Compound & Symmetry & System & Functional & Total spin population on the C atoms [electrons] & Total spin population on the Si atoms [electrons] \\
\hline
4H-SiC & P63mc & Si on C's site next to a vacancy of C, 4H polytype, charge +1, spin 1/2, on the quasi-cubic site of C and the quasi-cubic site of C, about C1 symmetry & PBEsol on HSE06 geometries & 0.37 & 0.63 \\